Computed values

Formula  Symmetry  Functional  Result
tetragonal La3Pt2B2N3  I4/mmm, No. 139  DFT (r2SCAN)  atomic volume 15.3 Å^3/atom
orthorhombic ordered Mg0.5Zn0.5Ga  Cmcm, No. 63  DFT (r2SCAN)  interband imaginary permittivity ε″ at 0.5 eV 68; interband imaginary permittivity ε″ at 0.75 eV 50; interband imaginary permittivity ε″ at 1 eV 43; interband imaginary permittivity ε″ at 1.25 eV 41; interband imaginary permittivity ε″ at 1.5 eV 51; interband imaginary permittivity ε″ at 2 eV 41
tetragonal LuNpO4  P4/mmm, No. 123  r2SCAN+U  magnetic moment on the neptunium atom 1.91 μ_B; magnetic moment on the oxygen atom -0.04 μ_B
Na2Co2(C2O4)3·2H2O  P21/c  r2SCAN+U+rVV10  elastic modulus c44 9.3 GPa; elastic modulus c55 11.9 GPa; elastic modulus c66 16.1 GPa; elastic modulus c15 8.6 GPa; elastic modulus c25 6.9 GPa; elastic modulus c35 4.6 GPa